crystal & case & functional & remark & transition-state level, with the zero of energy at the separated reactants [eV] \\
\hline
clean TiN(100) surface & reaction [C2H3O2]* + Ru(EtCp)(NC4H4) → EtCp* + [C2H3O2]Ru(NC4H4)* (Ru(EtCp)(NC4H4) = (ethylcyclopentadienyl)(pyrrolyl)ruthenium) at a full inhibitor layer of acetic acid (bound by AcOH → C2H3O2* + ½ H2; 5.6 per nm²), 1.78 nm² cell & optB88-vdW//r2SCAN+rVV10 & not checked against measurements; from a constrained structure, not a true saddle & 4.49 \\